DFT results

We ran r2SCAN+rVV10 on tetragonal K₂PI₅ (I4mm) and found that its DOS effective mass md* of the conduction band is 1.4 m_0, its Nc at 300 K is 4.2e+19 cm^-3, its energy offset of the second conduction band from the first is 0.92 eV, its effective mass of holes is 1.9 m_0, its hole density-of-states effective mass is 4.3 m_0 and its Nv at 300 K is 2.2e+20 cm^-3.
We ran DFT-r2SCAN on rhombohedral ordered In₁.₅Ga₀.₅O₃ (R3̄) and found that its elastic constant C11 is 293 GPa, its elastic constant C12 is 124 GPa, its elastic constant C13 is 131 GPa, its elastic constant C33 is 246 GPa, its elastic constant C44 is 68.9 GPa and its elastic constant C14 is -9.9 GPa.
We ran DFT-r2SCAN on hexagonal Mo₂Co₃Si (P6₃/mmc) and found that its theoretical energy band gap is 0.0 eV.
We ran DFT-r2SCAN on Sr2ZnReO6 (I4/m) and found that its PDOS(EF) of strontium 4d orbitals per eV per atom of Sr is 0.052, its PDOS(EF) of zinc 3d orbitals per eV per atom of Zn is 0.010, its PDOS(EF) of rhenium 5d orbitals per eV per atom of Re is 1.37 and its PDOS(EF) of oxygen 2p orbitals per eV per atom of O is 0.15.
When the Mössbauer signal from 193Ir nuclei in cubic Sc₂Ir₆C (Fm3̄m) is calculated with DFT-r2SCAN, the Ir Mössbauer isomer shift with respect to iridium metal is 0.13 mm/s.
We ran DFT-r2SCAN on Sr5Au2Sn (I4/mcm) and found that its bulk modulus B is 31 GPa.
When cubic quadruple perovskite CaMn₇O₁₂ is calculated with r2SCAN+U (remark: metallic, and in good metals electrons carry most of the heat), the ratio of bulk to shear moduli (K/G) is 2.42, the longitudinal acoustic velocity is 7.82 km s⁻¹, the transverse acoustic velocity is 4.03 km s⁻¹, the average sound speed v_avg is 4.52 km s⁻¹, the TD is 623 K and the minimum lattice thermal conductivity is 1.9 W/mK.
When orthorhombic Ba₂LaGaS₅ (Cmc2₁) is calculated with r2SCAN+rVV10, the b-axis hole effective mass is 0.46 m_0, the hole eff. mass (a direction) is 3.3 m_0 and the hole effective mass along c is 6.0 m_0.